Simulation summary

compound & symmetry & case & theory & remark & result \\
\hline
monoclinic Ir2 Rh1 S4 & C2/m & - & r²SCAN+rVV10 & - & K_0 180 GPa \\
monoclinic Al1 Cd4 In1 Mg12 Se18 Tl2 & Pm & - & DFT (r2SCAN) & - & K_0 46 GPa \\
Mg6Hf9N16 & I-42m & - & hybrid DFT (HSE06) & - & calculated E_gap 1.7 eV \\
tetragonal B3 H1 Ir4 & I4/mcm & (112) face & DFT (PBEsol) & perhaps lowered by a distortion & surface energy 0.5 J m⁻² \\
monoclinic Ag4 Au2 Ga3 In3 O12 & C2/m & - & hybrid DFT (HSE06) & - & average volume per atom 13 Å^3/atom \\
RhAuIn3 & P3m1 & (11-20) surface, sites: 2 & RPA, on RPBE's structures & - & adsorption energy of CO in the random phase approximation -1.12 eV \\
tetragonal N1 Sn1 Th1 & P4/nmm & - & DFT (r2SCAN) & - & magnetic moment per atom 0.0 μB per atom \\
Fe4Co3 & R-3m & (11-20) surface & DFT (r2SCAN) & - & surface energy 2.6 J m⁻² \\
tetragonal Fe2 Pd1 Rh3 & P4/mmm & - & DFT (r2SCAN) & - & ρ 10.76 g/cc; formation energy ΔE_cp relative to the most competing phases 94 meV per atom; cohesion energy 5.03 eV atom⁻¹; electronic density of states at the Fermi level N(E_F) 0.67 per eV per atom \\
CuMoO4-III & - & (010) face, on: cation & DFT (r2SCAN) & - & H2O adsorption energy (ΔE_ads) at a cationic metal or metalloid center -0.64 eV; NH3 adsorption energy (ΔE_ads) at a cationic metal or metalloid center -0.77 eV; relative energy of adsorption ΔE_ad(H2O) − ΔE_ad(NH3) at a surface metal or metalloid ion 0.13 eV \\
orpiment (As2S3) & P21/c & P on S's site & the study of a defect (r²SCAN+rVV10, against HSE06's band edges) & - & energy of formation of the defect with the Fermi energy at the gap centre, in the growth limit that favours it 1.64 eV \\
HfTi3GeSi7 & P-1 & (001) surface & DFT (r2SCAN) & on (001), next to Hf, Si and Ti & E_FS(N2 dissociation, adjacent fragments, r²SCAN) -1.43 eV \\
TiV4O5 & I4/m & - & r²SCAN+U & - & maximum local moment m_max 2.20 μB; saturation magnetisation μ_0M_s 0.00 T; energy gain of the FM state over the most stable alternative spin configuration -317 meV per magnetic atom \\
orthorhombic ZnSnN2 & Pna21 & - & r²SCAN+rVV10 & - & formation energy per atom -0.1 eV atom⁻¹ \\
CdBe7Ge8N16 & P1 & - & r²SCANh & - & calculated E_gap 4.4 eV \\
Ta3CN2 & P-62m & - & DFT (r2SCAN) & - & formation energy per atom -1.0 eV atom⁻¹ \\
orthorhombic Co2 Mn1 Pt3 & Cmmm & - & DFT (r2SCAN) & - & ρ 15.12 g/cc; formation energy ΔE_cp relative to the most competing phases 41 meV per atom; cohesion energy 5.28 eV atom⁻¹; electronic density of states at the Fermi level N(E_F) 0.50 per eV per atom \\
hexagonal As1 Ga3 In1 Sb3 & P6_3mc & (11-20) face & DFT (r2SCAN) & - & surface energy 0.4 J m⁻² \\
orthorhombic Co1 Ga4 Mg1 & Pmma & (101) face, treated as non-magnetic & r²SCAN+rVV10 & - & surface energy 1.3 J m⁻² \\
hexagonal Al3 Na1 & P6_3/mmc & (0001) face & DFT (r2SCAN) & - & work function Φ 3.2 eV \\
triclinic Bi4 Ge5 O18 Ru1 & P1 & - & r²SCANh & - & calculated direct band gap 2.36 eV; ρ 6.39 g/cc \\
tetragonal Co5 Ni4 & I4/mmm & - & DFT (r2SCAN) & - & shear modulus 100 GPa; Young modulus 261 GPa \\
delafossite CuGaO2 & - & - & DFT (r2SCAN) & - & shear modulus 66 GPa; Young modulus 177 GPa \\
CaSb2O4 & P42/mbc & - & DFT (r2SCAN) & - & shear modulus 15 GPa; Young modulus 39 GPa \\